DFT-PBE predicts that Mg1 Se2 Sn1 (Pm, no. 6) (remark: doubtful: it includes the strain energy of another functional's geometry) has an E$_f$ of -0.72 eV/atom.

DFT-r2SCAN predicts that C1 Ge1 Pb2 (R3m, no. 160) (remark: doubtful: it includes the strain energy of another functional's geometry) has an E$_f$ of 0.98 eV/atom.

SCAN predicts that YNbO4 (P2/c) has an electron effective mass of 2.06 m₀.

DFT-PBE gives C1 Cr2 N1 Nb1 Ru1 (Pm, no. 6) (2 + 2 superlattice) a mass density of 8.029 g/cm^3, an a of 6.117 Å, a cell length b of 3.083 Å and a lattice constant c of 7.107 Å.